First-principles data

Crystal & Case & Theory & Remark & Result \\
\hline
aqueous-phase oxidation of Si(SiH3)2(OH)-SiH3 (a model cluster for silicon) by HO2⁻ at the Si-Si bond & no further explicit waters, etchant at 1 mol/L, multistep oxidation & ωB97M-V/SMD//B3LYP-D4 & this method missed its lab check; the change with temperature is unreliable; with so few waters the separated reactants lie too high, so the etchant seems too reactive & activation free energy at 80 °C (largest rise from the reactants or any earlier minimum) 39.2 kJ mol⁻¹; common logarithm of the transition-state theory (TST) rate per bond per second in 1 molar etchant at 80 °C 7.1 \\
H3PO4-promoted aqueous-phase hydrolysis of the B-O linkage in the B(OH)2-OB(OH)2 cluster representing B2O3 & 3 further explicit waters, etchant at 1 mol/L, associative path & ωB97M-V/SMD//B3LYP-D4 & this method missed its lab check; the change with temperature is unreliable & activation free energy at 80 °C (largest rise from the reactants or any earlier minimum) 55.2 kJ mol⁻¹; common logarithm of the transition-state theory (TST) rate per bond per second in 1 molar etchant at 80 °C 4.7; activation free energy at 160 °C (largest rise from the reactants or any earlier minimum) 71.3 kJ mol⁻¹; common logarithm of the transition-state theory (TST) rate per bond per second in 1 molar etchant at 160 °C 4.4 \\
oxidative attack of Br2 on the Si–Si bond of Si(SiH3)2(OH)–SiH3 (a cluster representing silicon) in water & 3 further explicit waters, etchant at 1 mol/L, one-step oxidation & ωB97M-V/SMD//B3LYP-D4 & this method missed its lab check; the change with temperature is unreliable & activation free energy at 80 °C (largest rise from the reactants or any earlier minimum) 91.7 kJ mol⁻¹; common logarithm of the transition-state theory (TST) rate per bond per second in 1 molar etchant at 80 °C -0.7 \\
HF-promoted aqueous-phase hydrolysis of the Ge-Si linkage in the Ge(SiH3)(OH)2-SiH3 cluster representing SiGe & 3 further explicit waters, etchant at 1 mol/L, direct path with no adduct & ωB97M-V/SMD//B3LYP-D4 & this method missed its lab check; the change with temperature is unreliable; ωB97M-V's barriers for Ge and SiGe are far above those from measured etch rates & activation free energy at 80 °C (largest rise from the reactants or any earlier minimum) 173.4 kJ mol⁻¹; common logarithm of the transition-state theory (TST) rate per bond per second in 1 molar etchant at 80 °C -12.8 \\
the aqueous cleavage of the Si-N bond of SiF3-N(SiH3)2 (a cluster model of silicon nitride) by water (helped by H2PO4⁻) & 3 further explicit waters, etchant at 1 mol/L, associative path & ωB97M-V/SMD//B3LYP-D4 & this method missed its lab check; the change with temperature is unreliable; another path, with a much lower barrier, may be taken instead; ωB97M-V's Si-N barriers are far below those from measured etch rates & overall free-energy barrier ΔG‡ (80 °C, largest climb from the reactants or any earlier minimum, even an off-pathway one) 45.4 kJ mol⁻¹; common logarithm of the transition-state theory (TST) rate per bond per second in 1 molar etchant at 80 °C 6.2; overall free-energy barrier ΔG‡ (160 °C, largest climb from the reactants or any earlier minimum, even an off-pathway one) 60.4 kJ mol⁻¹; common logarithm of the transition-state theory (TST) rate per bond per second in 1 molar etchant at 160 °C 5.7 \\
Ge–H oxidation reaction between GeF3-H and H2O2 in water & 3 further explicit waters, etchant at 1 mol/L, multistep oxidation & ωB97M-V/SMD//B3LYP-D4 & this method missed its lab check; the change with temperature is unreliable; probably too high, as this functional overestimates saddles with a long O-O bond; ωB97M-V's barriers for Ge and SiGe are far above those from measured etch rates & activation free energy at 80 °C (largest rise from the reactants or any earlier minimum) 120.5 kJ mol⁻¹; common logarithm of the transition-state theory (TST) rate per bond per second in 1 molar etchant at 80 °C -5.0 \\
breaking of the Si-O bond in a cluster model of SiO2, Si(OSiH3)3-OH, on reaction with H2F3⁻ in the aqueous phase & 3 further explicit waters, etchant at 1 mol/L, associative path & ωB97M-V/SMD//B3LYP-D4 & this method missed its lab check; the change with temperature is unreliable & activation free energy at 80 °C (largest rise from the reactants or any earlier minimum) 59.0 kJ mol⁻¹; common logarithm of the transition-state theory (TST) rate per bond per second in 1 molar etchant at 80 °C 4.1 \\
Si(OSiH3)(OH)2–CH3 + HF2⁻(aq) (Si–C cleavage, low-k SiCOH cluster model) & 3 further explicit waters, etchant at 1 mol/L, associative path & ωB97M-V/SMD//B3LYP-D4 & this method missed its lab check; the change with temperature is unreliable & activation free energy at 80 °C (largest rise from the reactants or any earlier minimum) 163.5 kJ mol⁻¹; common logarithm of the transition-state theory (TST) rate per bond per second in 1 molar etchant at 80 °C -11.3 \\
aqueous Si–O scission in a Si(OH)3-OSi(OH)3 cluster used to model SiO2 (H2O as the attacking species, H2PO4⁻ as the assisting anion) & 3 further explicit waters, etchant at 1 mol/L, associative path & ωB97M-V/SMD//B3LYP-D4 & this method missed its lab check; the change with temperature is unreliable & activation free energy at 80 °C (largest rise from the reactants or any earlier minimum) 67.9 kJ mol⁻¹; common logarithm of the transition-state theory (TST) rate per bond per second in 1 molar etchant at 80 °C 2.8; activation free energy at 160 °C (largest rise from the reactants or any earlier minimum) 84.2 kJ mol⁻¹; common logarithm of the transition-state theory (TST) rate per bond per second in 1 molar etchant at 160 °C 2.8 \\
splitting of the Si–O linkage of Si(OSiH3)2(NH2)-OSiH3 (a molecular model of silicon oxynitride) by a molecule of H3PO4 in aqueous media & 3 further explicit waters, etchant at 1 mol/L, associative path & ωB97M-V/SMD//B3LYP-D4 & this method missed its lab check; the change with temperature is unreliable; probably overstates the barrier, as another protonated group would leave first & activation free energy at 80 °C (largest rise from the reactants or any earlier minimum) 55.4 kJ mol⁻¹; common logarithm of the transition-state theory (TST) rate per bond per second in 1 molar etchant at 80 °C 4.7; activation free energy at 160 °C (largest rise from the reactants or any earlier minimum) 70.8 kJ mol⁻¹; common logarithm of the transition-state theory (TST) rate per bond per second in 1 molar etchant at 160 °C 4.4 \\
F⁻-induced Zr–N scission under aqueous conditions in the Zr(OH)3-NH2 cluster model of an oxidized zirconium nitride surface & 3 further explicit waters, etchant at 1 mol/L, a path on which the metal first binds the new group & ωB97M-V/SMD//B3LYP-D4 & this method missed its lab check; the change with temperature is unreliable; the metal has fewer neighbors than in many solids, so may react far more easily than its film; the metal may hold too few waters; ωB97M-V's barriers on metals are below measured ones & activation free energy at 80 °C (largest rise from the reactants or any earlier minimum) 40.1 kJ mol⁻¹; common logarithm of the transition-state theory (TST) rate per bond per second in 1 molar etchant at 80 °C 6.9 \\
HF-induced Ge-Ge cleavage of the SiGe model cluster GeH(SiH3)2-GeH3 in water & 3 further explicit waters, etchant at 1 mol/L, direct path with no adduct & ωB97M-V/SMD//B3LYP-D4 & this method missed its lab check; the change with temperature is unreliable; ωB97M-V's barriers for Ge and SiGe are far above those from measured etch rates & activation free energy at 80 °C (largest rise from the reactants or any earlier minimum) 179.4 kJ mol⁻¹; common logarithm of the transition-state theory (TST) rate per bond per second in 1 molar etchant at 80 °C -13.7 \\
the aqueous cleavage of the Si-Ge bond of SiH(OH)2-GeH3 (a cluster model of SiGe) by F⁻ & 3 further explicit waters, etchant at 1 mol/L, associative path & ωB97M-V/SMD//B3LYP-D4 & this method missed its lab check; the change with temperature is unreliable; ωB97M-V's barriers for Ge and SiGe are far above those from measured etch rates & activation free energy at 80 °C (largest rise from the reactants or any earlier minimum) 50.7 kJ mol⁻¹; common logarithm of the transition-state theory (TST) rate per bond per second in 1 molar etchant at 80 °C 5.4 \\
aqueous cleavage of the Si-O bond of C6H18O3Si3 (SMILES C[Si]1(C)O[Si](C)(C)[O:2][Si:1](C)(C)O1, between its mapped atoms) by water & 3 further explicit waters, in pure water, direct path with no adduct & ωB97M-V/SMD//B3LYP-D4 & this method missed its lab check; the change with temperature is unreliable & activation free energy at 80 °C (largest rise from the reactants or any earlier minimum) 153.6 kJ mol⁻¹; lg(k/s⁻¹) per bond from Eyring theory in pure H2O at 80 °C -9.8; activation free energy at 160 °C (largest rise from the reactants or any earlier minimum) 169.9 kJ mol⁻¹; lg(k/s⁻¹) per bond from Eyring theory in pure H2O at 160 °C -7.5 \\
Y–O bond-breaking reaction between OH⁻ and Y(OH)2(H2O)-OSi(OH)3 (yttrium silicate in the cluster approximation) under aqueous conditions & 3 further explicit waters, etchant at 1 mol/L, hydrolysis & ωB97M-V/SMD//B3LYP-D4 & this method missed its lab check; the change with temperature is unreliable; the metal has fewer neighbors than in many solids, so may react far more easily than its film; the metal may hold too few waters; ωB97M-V's barriers on metals are below measured ones; forms with a further bridge, which can be much lower, were left out & activation free energy at 80 °C (largest rise from the reactants or any earlier minimum) 38.6 kJ mol⁻¹; common logarithm of the transition-state theory (TST) rate per bond per second in 1 molar etchant at 80 °C 7.2 \\
aqueous cleavage of the Si-P bond of SiH2(OH)-PH2 (a cluster model of phosphorus-doped silicon) by water & 3 further explicit waters, in pure water, associative path & ωB97M-V/SMD//B3LYP-D4 & this method missed its lab check; the change with temperature is unreliable & activation free energy at 80 °C (largest rise from the reactants or any earlier minimum) 107.2 kJ mol⁻¹; lg(k/s⁻¹) per bond from Eyring theory in pure H2O at 80 °C -3.0; activation free energy at 160 °C (largest rise from the reactants or any earlier minimum) 119.1 kJ mol⁻¹; lg(k/s⁻¹) per bond from Eyring theory in pure H2O at 160 °C -1.4 \\
the aqueous cleavage of the Ge-O bond of Ge(OH)2F-OSiH3 (a cluster model of SiGe's oxide) by acid hydrolysis with H3O⁺ & 3 further explicit waters, etchant at 1 mol/L, associative path & ωB97M-V/SMD//B3LYP-D4 & this method missed its lab check; the change with temperature is unreliable; probably too high, as the hydronium must stay beside the bond & activation free energy at 80 °C (largest rise from the reactants or any earlier minimum) 64.4 kJ mol⁻¹; common logarithm of the transition-state theory (TST) rate per bond per second in 1 molar etchant at 80 °C 3.3; activation free energy at 160 °C (largest rise from the reactants or any earlier minimum) 81.6 kJ mol⁻¹; common logarithm of the transition-state theory (TST) rate per bond per second in 1 molar etchant at 160 °C 3.1 \\
reaction SiH(SiH3)2-SiH3 + F⁻ (Si-Si cleavage, aqueous, Si cluster model) & 3 further explicit waters, etchant at 1 mol/L, direct path with no adduct & ωB97M-V/SMD//B3LYP-D4 & this method missed its lab check; the change with temperature is unreliable & activation free energy at 80 °C (largest rise from the reactants or any earlier minimum) 124.2 kJ mol⁻¹; common logarithm of the transition-state theory (TST) rate per bond per second in 1 molar etchant at 80 °C -5.5 \\
aqueous cleavage of the Si-O bond of Si(OSi(OH)3)F2-OSi(OH)3 (a cluster model of SiO2) by water & 3 further explicit waters, in pure water, associative path & ωB97M-V/SMD//B3LYP-D4 & this method missed its lab check; the change with temperature is unreliable & activation free energy at 80 °C (largest rise from the reactants or any earlier minimum) 49.3 kJ mol⁻¹; lg(k/s⁻¹) per bond from Eyring theory in pure H2O at 80 °C 5.6; activation free energy at 160 °C (largest rise from the reactants or any earlier minimum) 64.8 kJ mol⁻¹; lg(k/s⁻¹) per bond from Eyring theory in pure H2O at 160 °C 5.1 \\
aqueous cleavage of the Zn-O bond of Zn(OH)(H2O)2-OGa(OH)2(H2O) (a cluster model of an oxide of In, Ga, Zn or Sn, such as IGZO or ITO) by acid hydrolysis with H3O⁺ & 3 further explicit waters, etchant at 1 mol/L, hydrolysis & ωB97M-V/SMD//B3LYP-D4 & this method missed its lab check; the change with temperature is unreliable; the metal has fewer neighbors than in many solids, so may react far more easily than its film; the metal may hold too few waters; ωB97M-V's barriers on metals are below measured ones; forms with a further bridge, which can be much lower, were left out & activation free energy at 80 °C (largest rise from the reactants or any earlier minimum) 22.0 kJ mol⁻¹; common logarithm of the transition-state theory (TST) rate per bond per second in 1 molar etchant at 80 °C 9.6; activation free energy at 160 °C (largest rise from the reactants or any earlier minimum) 23.5 kJ mol⁻¹; common logarithm of the transition-state theory (TST) rate per bond per second in 1 molar etchant at 160 °C 10.1 \\
Si–O bond cleavage in Si(OH)F2-OSiH3 (a cluster model of SiO2) by F⁻ in aqueous solution & no further explicit waters, etchant at 1 mol/L, associative path & ωB97M-V/SMD//B3LYP-D4 & this method missed its lab check; the change with temperature is unreliable; with so few waters the separated reactants lie too high, so the etchant seems too reactive & activation free energy at 80 °C (largest rise from the reactants or any earlier minimum) 93.3 kJ mol⁻¹; common logarithm of the transition-state theory (TST) rate per bond per second in 1 molar etchant at 80 °C -0.9 \\
the aqueous cleavage of the Si-Br bond of Si(SiH3)3-Br (a cluster model of silicon after a halogen's etch) by water (helped by H3PO4) & 3 further explicit waters, etchant at 1 mol/L, associative path & ωB97M-V/SMD//B3LYP-D4 & this method missed its lab check; the change with temperature is unreliable; rough, as its top isn't a saddle & activation free energy at 80 °C (largest rise from the reactants or any earlier minimum) 47.9 kJ mol⁻¹; common logarithm of the transition-state theory (TST) rate per bond per second in 1 molar etchant at 80 °C 5.8; activation free energy at 160 °C (largest rise from the reactants or any earlier minimum) 62.4 kJ mol⁻¹; common logarithm of the transition-state theory (TST) rate per bond per second in 1 molar etchant at 160 °C 5.4 \\
HF-mediated Ga–P bond scission in the GaP model cluster Ga(OH)2(H2O)-PH2 in water & 2 further explicit waters, etchant at 1 mol/L, a path on which the metal first binds the new group & ωB97M-V/SMD//B3LYP-D4 & this method missed its lab check; the change with temperature is unreliable; the metal has fewer neighbors than in many solids, so may react far more easily than its film; the metal may hold too few waters; ωB97M-V's barriers on metals are below measured ones & activation free energy at 80 °C (largest rise from the reactants or any earlier minimum) 71.1 kJ mol⁻¹; common logarithm of the transition-state theory (TST) rate per bond per second in 1 molar etchant at 80 °C 2.4 \\
the aqueous cleavage of the Si-Si bond of SiHF2-SiH3 (a cluster model of silicon) by HF & 3 further explicit waters, etchant at 1 mol/L, associative path & ωB97M-V/SMD//B3LYP-D4 & this method missed its lab check; the change with temperature is unreliable & activation free energy at 80 °C (largest rise from the reactants or any earlier minimum) 84.4 kJ mol⁻¹; common logarithm of the transition-state theory (TST) rate per bond per second in 1 molar etchant at 80 °C 0.4 \\
H3PO4-mediated Si–N bond scission in the SiCN model cluster Si(NH2)3-N(CH3)SiH3 in water & 3 further explicit waters, etchant at 1 mol/L, associative path & ωB97M-V/SMD//B3LYP-D4 & this method missed its lab check; the change with temperature is unreliable; probably overstates the barrier, as another protonated group would leave first; ωB97M-V's Si-N barriers are far below those from measured etch rates & activation free energy at 80 °C (largest rise from the reactants or any earlier minimum) 51.4 kJ mol⁻¹; common logarithm of the transition-state theory (TST) rate per bond per second in 1 molar etchant at 80 °C 5.3; activation free energy at 160 °C (largest rise from the reactants or any earlier minimum) 53.2 kJ mol⁻¹; common logarithm of the transition-state theory (TST) rate per bond per second in 1 molar etchant at 160 °C 6.5 \\
H3PO4-mediated In–N bond scission in the InN model cluster In(OH)2(H2O)-NHIn(OH)2(H2O) in water & 3 further explicit waters, etchant at 1 mol/L, a path on which the metal first binds the new group & ωB97M-V/SMD//B3LYP-D4 & this method missed its lab check; the change with temperature is unreliable; the metal has fewer neighbors than in many solids, so may react far more easily than its film; the metal may hold too few waters; ωB97M-V's barriers on metals are below measured ones; forms with a further bridge, which can be much lower, were left out & activation free energy at 80 °C (largest rise from the reactants or any earlier minimum) 82.7 kJ mol⁻¹; common logarithm of the transition-state theory (TST) rate per bond per second in 1 molar etchant at 80 °C 0.6; activation free energy at 160 °C (largest rise from the reactants or any earlier minimum) 84.0 kJ mol⁻¹; common logarithm of the transition-state theory (TST) rate per bond per second in 1 molar etchant at 160 °C 2.8 \\
Ge–O bond-breaking reaction GeF3-OSiH3 + F⁻ in water (SiGe oxide cluster model) & 3 further explicit waters, etchant at 1 mol/L, associative path & ωB97M-V/SMD//B3LYP-D4 & this method missed its lab check; the change with temperature is unreliable & activation free energy at 80 °C (largest rise from the reactants or any earlier minimum) 50.3 kJ mol⁻¹; common logarithm of the transition-state theory (TST) rate per bond per second in 1 molar etchant at 80 °C 5.4 \\
H2SO4-mediated Si–O bond scission in the SiO2 model cluster Si(OSiH3)3-OH in water & 3 further explicit waters, etchant at 1 mol/L, its parts already together, associative path & ωB97M-V/SMD//B3LYP-D4 & this method missed its lab check; the change with temperature is unreliable & activation free energy at 80 °C (largest rise from the reactants or any earlier minimum) 85.4 kJ mol⁻¹; log10 k (Eyring, per bond, k in s⁻¹, 80 °C, 1 M preassociated etchant) 0.2; activation free energy at 160 °C (largest rise from the reactants or any earlier minimum) 102.3 kJ mol⁻¹; log10 k (Eyring, per bond, k in s⁻¹, 160 °C, 1 M preassociated etchant) 0.6 \\
breaking of the Ge-Sn bond in a cluster model of GeSn, Ge(OH)3-SnH3, on reaction with HF2⁻ in the aqueous phase & 3 further explicit waters, etchant at 1 mol/L, associative path & ωB97M-V/SMD//B3LYP-D4 & this method missed its lab check; the change with temperature is unreliable & activation free energy at 80 °C (largest rise from the reactants or any earlier minimum) 121.3 kJ mol⁻¹; common logarithm of the transition-state theory (TST) rate per bond per second in 1 molar etchant at 80 °C -5.1 \\
the aqueous cleavage of the Si-N bond of Si(NHSiH3)2(NH2)-NHSiH3 (a cluster model of silicon nitride) by OH⁻ & 3 further explicit waters, etchant at 1 mol/L, associative path & ωB97M-V/SMD//B3LYP-D4 & this method missed its lab check; the change with temperature is unreliable; ωB97M-V's Si-N barriers are far below those from measured etch rates & activation free energy at 80 °C (largest rise from the reactants or any earlier minimum) 67.9 kJ mol⁻¹; common logarithm of the transition-state theory (TST) rate per bond per second in 1 molar etchant at 80 °C 2.8 \\
Al–O bond-breaking step in the wet etching of Al2O3 (modeled by the Al(OH)2(H2O)-OAl(OH)2(H2O) cluster) by aqueous HO2⁻ with retention of the etchant's O–O bond & 3 further explicit waters, etchant at 1 mol/L, a path on which the metal first binds the new group & ωB97M-V/SMD//B3LYP-D4 & this method missed its lab check; the change with temperature is unreliable; the metal has fewer neighbors than in many solids, so may react far more easily than its film; the metal may hold too few waters; ωB97M-V's barriers on metals are below measured ones; forms with a further bridge, which can be much lower, were left out & activation free energy at 80 °C (largest rise from the reactants or any earlier minimum) 50.1 kJ mol⁻¹; common logarithm of the transition-state theory (TST) rate per bond per second in 1 molar etchant at 80 °C 5.5 \\
H3PO4-mediated Si–N bond cleavage in the Si(NH2)3-N(SiH3)2 cluster model of SiN_x in water & 3 further explicit waters, etchant at 1 mol/L, associative path & ωB97M-V/SMD//B3LYP-D4 & this method missed its lab check; the change with temperature is unreliable; probably overstates the barrier, as another protonated group would leave first; ωB97M-V's Si-N barriers are far below those from measured etch rates & activation free energy at 80 °C (largest rise from the reactants or any earlier minimum) 74.6 kJ mol⁻¹; common logarithm of the transition-state theory (TST) rate per bond per second in 1 molar etchant at 80 °C 1.8; activation free energy at 160 °C (largest rise from the reactants or any earlier minimum) 76.9 kJ mol⁻¹; common logarithm of the transition-state theory (TST) rate per bond per second in 1 molar etchant at 160 °C 3.7 \\